Computed values

crystal & symmetry & case & functional & remark & theoretical band gap [eV] & lab value \\
\hline
BiPb2Sr & P4/mmm, tetragonal & +1.6% biaxial strain in the (110) plane & sX-LDA & - & 0.00 & - \\
Zn4SeTe3 & P-4m2 & - & HISS & - & 2.46 & - \\
TiNbGe & I4/mmm & - & WC & - & 0.00 & - \\
SrRh2As2 & P3221 & on the lattice of SrRh2P2 & r²SCAN & doubtful: the gap is so narrow that the bands may be crossed or inverted & 0.02 & - \\
ordered Ge0.5Si3.5C & R3m, rhombohedral & - & optB88-vdW & - & 0.00 & - \\
MoTiTa2P4 & P3m1, trigonal & - & HSE06 & - & 0.00 & - \\
Al3In3Sb2As4 & P3m1, trigonal & -3% biaxial strain in the (11-20) plane, other dimensions held & PBEsol & - & 0.31 & - \\
OsRbF6 & R-3, rhombohedral & - & MS0 & - & 1.76 & - \\
Ga2NAs & P3m1, trigonal & -1% biaxial strain in the (0001) plane & SCAN & - & 0.00 & - \\
NiAs-type palladium monotelluride & - & +2.4% uniaxial strain along [1-100], other dimensions held & HSE06 & - & 0.00 & unstrained PdTe (NiAs type, P63/mmc): band gap 0 eV (a metal, no gap) \\
LuCoZn & Imma & - & r²SCAN & - & 0.00 & - \\
Y2SrP & R-3m, rhombohedral & - & r²SCAN & - & 0.00 & - \\